Calculated properties

In2 Se5 Sn1 in No. 1 was studied in DFT (r2SCAN), where its directionally averaged hole effective mass (harmonic mean) equals 0.547 mₑ.
Within DFT-PBEsol, ε-Ni3N (+1.2% biaxial strain in the (10-10) plane) is found to have a mean atomic volume of 9.6 Å³ per atom.
Within PET-OMat-S (machine-learned potential), Cr3 Fe1 Mo2 in No. 166 (at 4 GPa) is found to have a mean atomic volume of 12.6 Å³ per atom.
Within MACE-MPA-0 (machine-learned potential), ZnRh2NiC in P4/mmm is found to have a ΔE_f of -0.11 eV atom⁻¹.